Calculated properties

## Ga-Zn-O in the amorphous phase (Ga:Zn at. ratio 1:2), O atom (neighbours Ga at 1.90 Å (which has 3 O), Zn at 1.97 Å (4 O), Zn at 2.02 Å (4 O), Zn at 2.05 Å (4 O); 2.77 Å from the defect) at an O vacancy (charge +1; the missing O was bonded to 1 Ga and 3 Zn; nearest metals Ga at 1.7 Å, Zn at 1.8 Å, Zn at 2.6 Å, Zn at 2.6 Å and Zn at 3.5 Å)
r²SCAN results
remark: not checked against measurements; a learned potential made the glass; this form is never the stable one in HSE06
isotropic ¹⁷O hyperfine coupling: -62.0 MHz
principal ¹⁷O hyperfine value (smallest in size): -49.8 MHz
principal ¹⁷O hyperfine value (middle in size): -50.0 MHz
principal ¹⁷O hyperfine value (largest in size): -86.1 MHz

## (101)-oriented α-cristobalite SiO2 with a single-silanol surface concentration of 4.9 × 10¹⁴ cm⁻², Si atom (in C4H12NO3Si; bonded to N and 2 C, and to O of the surface) of the adsorbed product of the step O-SiMe2(NMe2)* + O3 → O-SiMe(NMe2)(CH2-OOOH)* (earlier: SiMe2(NMe2)2 binds at O-H and loses NMe2 as HNMe2), coverage 0.61 × 10¹⁴ cm⁻²
r2SCAN ΔSCF on r2SCAN+rVV10 geometries results
remark: not checked against measurements; the product may have lower forms
core-level Si 2p3/2 binding-energy shift (relative to Si bonded to 2 N and 2 C in gaseous SiMe2(NMe2)2): 1.26 eV
initial-state part of the Si 2p3/2 shift (relative to Si bonded to 2 N and 2 C in gaseous SiMe2(NMe2)2): 1.78 eV
final-state (screening) part of the Si 2p3/2 shift (relative to Si bonded to 2 N and 2 C in gaseous SiMe2(NMe2)2): -0.52 eV

## I41/amd TiO2 (anatase) as a freestanding (001) slab 5 cation layers thick, without adsorbed species
r2SCAN+rVV10 results
remark: not checked against measurements
mean bond length in cation layer 1 (counted from the surface, mean of both faces): 1.879 Å
mean bond length in cation layer 2 (counted from the surface, mean of both faces): 1.944 Å
mean bond length in cation layer 3 (counted from the surface, mean of both faces): 1.945 Å

## gas-phase reaction Al(CH2CHCH2)I2 → AlHI2 + CH2CCH2
transition-state theory on CCSD(T)//PBE0-D3(BJ) with Lindemann falloff results
remark: the same calculation in ωB97M-V missed its lab check on main-group rates
log10 of the rate constant in s⁻¹ (300 °C, in 100 Pa of N2): -4.5

## bare TiN (100) substrate, Br atom (bonded to Hf, and to Ti of the surface; one of 4 alike) of intact adsorbed HfBr4, coverage 0.86 × 10¹⁴ cm⁻²
PBEsol ΔSCF on r2SCAN+rVV10 geometries results
remark: not checked against measurements
core-level Br 3d5/2 binding-energy shift (relative to Br bonded to Hf in gaseous HfBr4, after adding the adsorbate-free surface's work function): -3.43 eV

## gaseous Al(OMe)2, name: dimethoxoaluminium
ωB97M-V without VV10//ωB97X-D3(BJ) results
dipole moment: 1.16 D

## Si(111):F (1 F per top Si), etch step (*Si)SiF3 + H2O(g) → *SiH + SiF3(OH)(g) (H2O breaking the last Si-Si back bond; once the site has reacted with 2 F2), in-plane cell area of 1.15 nm²
r2SCAN+rVV10 results
remark: an adsorbed atom starts beneath the surface
zero-point correction to the adsorption energy before reaction: 0.07 eV

## one vanadium atom on an unsupported 1T-SnS2 monolayer with two sulfur vacancies, one on each side, at the closest possible distance
HSE06+rVV10 on r2SCAN+rVV10 geometries results
remark: the same calculation in r2SCAN+rVV10 missed its lab check; a lower state that displaces an atom of the sheet isn't counted
binding energy (at its deepest site, against the free atom, positive if bound): 4.97 eV
energy relative to an adatom on the pristine sheet (at its deepest site): -0.92 eV

## ZrO2, tetragonal, S.G. P42/nmc, cation sites 6.25% Al and 6.25% V, 0 GPa, Zr28Al2V2O64 quasirandom supercell, single configuration
HSE06 results
remark: not checked against measurements; the tetragonal cell is distorted, and is tetragonal only on average
shortest edge of the pseudocubic cell: 5.060 Å
middle edge of the pseudocubic cell: 5.075 Å
longest edge of the pseudocubic cell: 5.218 Å

## free-standing rs-MgO(210) (bulk space group Fm-3m, thickness of 14 cation layers), without adsorbed species
r2SCAN+rVV10 results
remark: not checked against measurements; rough
energy of a triplet state above the singlet: 4.6 eV

## (110) surface of molybdenum with a 2×1 superstructure of oxygen in threefold hollows at half-monolayer coverage, B atom (in BH2; bonded to 2 H, and to O of the surface) of reacted B2H6 (split into B2H5 (on Mo and O) and H (on Mo)), coverage 0.89 × 10¹⁴ cm⁻²
r2SCAN ΔSCF on r2SCAN+rVV10 geometries results
remark: not checked against measurements; other products may be lower
core-level B 1s binding-energy shift (relative to B bonded to 4 H and B in gaseous B2H6, after adding the adsorbate-free surface's work function): -1.90 eV
initial-state part of the B 1s shift (relative to B bonded to 4 H and B in gaseous B2H6, after adding the adsorbate-free surface's work function): 0.80 eV
final-state (screening) part of the B 1s shift (relative to B bonded to 4 H and B in gaseous B2H6, after adding the adsorbate-free surface's work function): -2.70 eV

## monoclinic ZrO2 (P21/c, monoclinic), O vacancy adjacent to a Zr vacancy, charge -3, spin 1/2, on the O site with 3 Zr at a mean 2.09 Å, about C1 symmetry, nucleus: O with 4 Zr at 2.12 to 2.28 Å, 4.93 Å from the atom with the most spin
r2SCAN on HSE06 geometries results
remark: the sign means little, as η is near 1
quadrupole coupling eQVzz/h of ¹⁷O: -0.78 MHz

## V_Si near SiO2/4H-SiC on the polar (0001) and (000-1) faces, 0.7 Å into the 4H-SiC from interface 1, the Si face, (0001), of 4H-SiC against SiO2, at a site bonded to 3 C + 1 O
r²SCAN results
remark: one site in one model; the defect moves or rebonds away from this site; includes a wider rearrangement of the stack; its rebonding leaves an atom further out short of a bond; a broken-symmetry spin state; the same calculation in HSE06 missed its lab check
effective correlation energy U (charge 0): -0.24 eV

## [PbCl(H2O)3]⁺(aq), SS-4 geometry, singlet spin state
B3LYP-D4/C-PCM with 12 explicit outer waters results
mean bond length from Pb to Cl: 2.735 Å
mean bond length from Pb to water: 2.531 Å
number of hydrogen bonds donated to the outer waters: 6
number of hydrogen bonds accepted from the outer waters: 3

## Si2H6_ads + Cl_ads → SiH3SiH2_ads + HCl_ads over IrSi(011) with Si termination (cell axes b < a < c)
harmonic transition-state theory on rev-vdW-DF2 results
remark: this method missed its lab check on barriers; an adsorbate has partly split
log10 of the backward rate constant in s⁻¹ (300 °C, per site at unit coverages): -2.3

## wurtzite AlN co-doped with Mg (8.33% of cation sites) and Si (8.33% of cation sites), (0001) epitaxial film, -1% biaxial strain, alloy modeled by one Al40Mg4Si4N48 SQS
GGA-PBEsol results
remark: not checked against measurements
static permittivity perpendicular to c (at fixed strain): 8.30
static permittivity along c (at fixed strain): 9.79

## lone nickel (Ni) atom on free-standing monolayer h-BN with a six-atom vacancy cluster forming one ring
rev-vdW-DF2 on r2SCAN+rVV10 geometries results
remark: the same calculation in r2SCAN+rVV10 missed its lab check
binding energy (at its deepest site, against the free atom, positive if bound): 5.33 eV
energy relative to an adatom on the pristine sheet (at its deepest site): -4.22 eV

## amorphous phase of In-Ga-Zn-O with 2:1:1 cation stoichiometry, O atom (bonded to 1 In, 1 Ga and 1 Zn at 1.89 to 2.12 Å), pristine, quenched model 3
HSE06 on r2SCAN geometries results
remark: such values missed their lab check; a learned potential made the glass
quadrupole coupling C_Q of ¹⁷O: 6.71 MHz

## the reaction H2O* + Cl* → HCl* + OH* on Si-terminated NiSi2(111)
optB88-vdW//rev-vdW-DF2 results
remark: not checked against measurements
reaction energy (each species adsorbed separately): 0.18 eV

## gas-phase reaction Ru(dmbd)(CO)2 + Si(NH2)4 → RuH(NHSi(NH2)3)(dmbd)(CO)2, second reactant: a molecular model of an amino group; surface modeled: silicon nitride; dmbd: 2,3-dimethylbutadiene
PW6B95-D3(BJ)//ωB97X-D3(BJ) results
remark: not checked against measurements; part of the path wasn't followed, so the barrier may be higher
activation enthalpy at 298 K (from separated reactants, singlet path): 83.8 kJ/mol

## gaseous Co(NMe2)⁻, anion of: (dimethylamido)cobalt
ωB97M-V//ωB97X-D3(BJ) results
ground-state spin multiplicity: 4

## CH4* → CH3* + H* on the Si-terminated tetragonal WSi2(112) surface
r2SCAN+rVV10//rev-vdW-DF2 results
remark: the same calculation in rev-vdW-DF2 missed its lab check
activation barrier from the adsorbed reactant: 1.41 eV
energy of the transition state relative to the gas-phase reactant: 1.27 eV

## CCC adsorbed on Rh(211)
rev-vdW-DF2 results
net Bader charge on the adsorbate: -0.80 e
work function change on adsorption (one adsorbate per 1.07 nm²): 0.11 eV
highest harmonic wavenumber of the adsorbate: 1282 cm-1

## bare W(110) versus 4H-SiC(0001), with one OH on each top Si atom, initial uptake of tetrakis(dimethylamido)hafnium after the inhibitor aniline (100 Pa; a layer with a one-molecule gap in each cell wherever it stays), P_prec = 10 Pa
transition-state theory on r2SCAN+rVV10 (no better than guessing on published processes) results
remark: this method missed its lab check on sticking probabilities; first steps on ideal surfaces, not a film's selectivity; this approach missed its lab check on selectivity; uptake on W(110) may be too high; uptake on hydroxylated SiC may be too high
log10 of the uptake rate on W(110) over that on hydroxylated SiC (150 °C): 0.0
log10 of the uptake rate on W(110) over that on hydroxylated SiC (250 °C): 0.4
log10 of the uptake rate on W(110) over that on hydroxylated SiC (350 °C): 2.0

## beta-Ga2O3 (C2/m), Cl on O's site, threefold (two octahedral Ga neighbors) O site, charge +1, no free-carrier scattering, 1e20 defects/cm³, averaged over directions
r2SCAN + T-matrix and Boltzmann transport results
remark: this method missed its lab check on dopants that give free carriers; the defect's scattering is probably a little low
lattice thermal conductivity at 300 K (free paths limited by boundaries to 20 nm): 5.55 W/(m K)
lattice thermal conductivity at 300 K (free paths limited by boundaries to 100 nm): 8.95 W/(m K)
lattice thermal conductivity at 300 K (free paths limited by boundaries to 1000 nm): 13.7 W/(m K)

## gas-phase ion-pair formation e⁻ + Sn(NEtMe)2 → Sn(NEtMe)⁻ + NEtMe⁺ (rearranged) + e⁻
ωB97M-V//ωB97X-D3(BJ) results
remark: not checked against measurements
thermochemical threshold energy at 0 K: 7.08 eV

## complexation equilibrium [Cd(H2O)7]²⁺ + HPO4²⁻ ⇌ [Cd(HPO4)(H2O)5] + 2 H2O in water, ligand, in any protonation state: phosphate
ωB97M-V/C-PCM//B3LYP-D4 with no outer waters results
remark: the same calculation in ωB97M-V/SMD missed its lab check
log10 of the binding constant at 25 °C: 18.7

## aqueous [Te(C3H2O4)(OH)5]⁻, octahedral, singlet, ligand bound by 1 carboxyl O; ligand, in any protonation state: malonate
B3LYP-D4/C-PCM with no outer waters results
O-H bond length of the most positive H: 0.975 Å
zero-point energy: 320.6 kJ/mol
coordination number of Te: 6

## gaseous WO2(NMe2), name: (dimethylamido)dioxotungsten
ωB97X-D3(BJ) results
zero-point energy: 2.421 eV

## W(110) surface
r2SCAN+rVV10 results
work function: 4.98 eV

## bare Ru(0001), reaction Ru(tmm)(CO)3 → C7H5O3Ru* + H* (by C-H scission; Ru(tmm)(CO)3 = tricarbonyl(trimethylenemethane)ruthenium) at a full inhibitor layer of butanal (bound by butanal → C4H7O* + ½ H2; 3.8 per nm²), less one molecule per cell,, 1.57 nm² cell
optB88-vdW//r2SCAN+rVV10 results
remark: not checked against measurements; an unconfirmed saddle; the inhibitors move aside, over an unknown barrier
transition-state energy (relative to the separated reactants): -0.04 eV
activation barrier (from the adsorbed state): 0.59 eV
shift of the transition-state energy by the inhibitor (inhibited less uninhibited surface, each at its best site): 2.68 eV

## Nb(110) with a terrace Br coverage of 0.8 nm⁻², etch step *NbBr3 + *Br → NbBr4(g) (the Nb is an adatom, and takes Br from the terrace), cell area 1.23 nm²
RPBE//r2SCAN+rVV10 results
remark: not checked against measurements; the open-shell product is less sure
reaction energy (to the separated products): 4.10 eV
desorption energy of the gaseous product: 3.80 eV
desorption energy of the gaseous product (from its lowest adsorbed form found): 3.83 eV